rVV10 gives InGa2TeSe2 (space group P3m1, trigonal) (+2.4% equibiaxial strain in (0001)) a lowest zone-centre optic mode frequency (negative when imaginary) of 16.42 cm^-1.